Computed values

* HfRh2Pt in P4/mmm, tetragonal: DFT-LDA average volume per atom 14.7 Å³ per atom
* Cs2NaP in P6_3/mmc, hexagonal: DFT (r2SCAN) harmonic mean of the directional hole effective masses 2.609 mₑ, largest normal-mode wavenumber at the simulation cell's Brillouin-zone center 174.4 1/cm
* TiAuIn2 in P4/mmm, tetragonal, -3.6% [001] uniaxial strain: PET-OMat-S (machine-learned potential) (remark: without LO-TO splitting) maximum zone-center phonon frequency (no LO-TO splitting) 217 1/cm
* HgMnSe2 in R3m, rhombohedral: DFT (r2SCAN) (remark: not the ground state; without LO-TO splitting) maximum zone-center phonon frequency (no LO-TO splitting) 223 1/cm
* Mo2IrSi3 in P4/mmm, tetragonal: AM05 calculated Eg 0.00 eV
* TaGeP in P4/nmm: WC near-Fermi-level density of states (DOS, window half-width ≈ 0.2 eV) 0.247 states/eV per atom
* HfZrSnTe6 in P312, trigonal: rVV10 (remark: without LO-TO splitting) maximum zone-center phonon frequency (no LO-TO splitting) 175 1/cm
* Ti3Te4S2 in P1: r²SCAN+D3(BJ) average volume per atom 25.2 Å³ per atom
* CaTl2Br4 in C2/m: DFT (PBEsol) formation energy -1.45 eV/atom
* Sb2GeS in I-42d, tetragonal: BEEF-vdW near-Fermi-level density of states (DOS, window half-width ≈ 0.2 eV) 0.577 states/eV per atom
* SrMn2Sn2 in I4/mmm, tetragonal: PET-OMat-S (machine-learned potential) average volume per atom 24.7 Å³ per atom
* Sr2SnO2SeS in Cm, monoclinic: SCAN0 calculated Eg 4.07 eV
* Ca3SnF2 in Cmcm, orthorhombic, biaxially strained by +0.8% in the (001) plane: TASK calculated smallest direct gap 1.875 eV
* ordered MgS0.6Te0.4 in I-4m2, tetragonal: rVV10 effective mass of electrons 0.22 mₑ
* iron monoaluminide (FeAl) in Imma, orthorhombic, biaxially strained by +3% in the (001) plane: hybrid DFT (HSE06) (remark: doubtful: it relaxed to a cell whose proportions differ from the given one's by over 8%) net spin moment 1.28 Bohr magnetons per atom
* Zr6Cr3Ir2Au in Cmmm, orthorhombic: SevenNet-0 (machine-learned potential) K0 193 GPa